DFT results

Within DFT (r2SCAN), Zn5S3Te2 (R3m) is found to have a unit cell dimension a of 4.024 Å and a c of 49.24 Å. Zr incorporated on the Nb sublattice (Zr_Nb) (site 1 of 2) in triclinic niobium trisulfide (1 in 8) was studied in HSE06+D3(BJ), where its ΔE_sub equals -1.24 eV.